When tetragonal Mn$_6$AgZnN$_2$ (space group P4/mmm) is calculated with SevenNet-0 (machine-learned potential), the volume is 12.0 Å³ per atom.

We ran SCAN on hexagonal Ga$_2$TeSe (space group P-6m2) (remark: doubtful: it includes the strain energy of another functional's geometry) and found that its energy of formation is -0.45 eV per atom.

We ran HSE06@PBE on orthorhombic Li$_2$Sn$_2$O$_5$ (space group Ccc2) (uniaxial strain ∥ [010]: +1.5%) and found that its theoretical smallest direct gap is 3.543 eV.

We ran PET-OMat-S (machine-learned potential) on orthorhombic MnFeCoNi (space group Pmm2) and found that its volume is 10.7 Å³ per atom.

When rhombohedral trinickel tellurate (space group R3) is calculated with DFT-PBEsol (remark: not the ground state), the net moment is 0.60 μB per atom.

When unstrained Cr2O3 (R-3c) is measured, the ordered moment is 2.76 μB (for Cr, extrapolated to 0 K). When corundum-type chromic oxide ([11-20], [1-100] shear strain component = +3.6%) is calculated with RPBE, the largest spin moment on one atom is 2.449 μB.

We ran PBEsol+D3(BJ) on cubic AlB$_3$N$_4$ (space group P-43m) (uniaxial strain ∥ [111]: +4.5%) and found that its volume is 7.1 Å³ per atom.

When tetragonal ZrSi$_4$GeN$_8$ (space group I-4) ((001) in-plane biaxial strain of +0.8%) is calculated with DFT (r2SCAN), the lattice constant a is 6.806 Å, the lattice constant c is 6.510 Å, the density is 4.276 g/cm³, the mean distance to the nearest neighbour is 1.766 Å, the shortest distance from Ge to its first shell of neighbours is 1.908 Å and the longest distance from Ge to its first shell of neighbours is 1.908 Å.

We ran PBE+D3(BJ) on orthorhombic TlHg$_3$O$_2$ (space group Pmma) and found that its energy of formation is -0.04 eV per atom.

When zincblende mercuric selenide (space group F-43m) ((001) in-plane biaxial strain of +3%) is calculated with PET-OMAD-S (machine-learned potential), the lowest optical phonon at the zone centre (negative if imaginary) is 113.9 cm⁻¹.

We ran PBEsol+D3(BJ) on orthorhombic Mg$_5$ZnO$_6$ (space group Cmmm) (at 4 GPa) and found that its mean electron mass is 0.33 electron masses.

When an atomically thin sheet of SnIn$_2$Te$_4$ is calculated with DFT-PBEsol, the theoretical band gap is 0.00 eV.

When B2 NbRu (space group Pm-3m) is calculated with DFT-PBE, the energy of formation is -0.17 eV per atom.

When InGa5N6 (space group Cm) (+3% uniaxial strain along [001]) is calculated with HSE06@PBE, the theoretical band gap is 2.13 eV.

We ran DFT (r2SCAN) on monoclinic CsLuS$_2$O$_8$ (space group C2/m) ((100) in-plane biaxial strain of +0.5%) (remark: doubtful) and found that its hole mass (harmonic mean over directions) is 3.663 m_e.

We ran DFT-PBE on trigonal TaNbCo$_4$ (space group P-3m1) ((0001) in-plane biaxial strain of -1%) and found that its net moment is 0.23 μB per atom.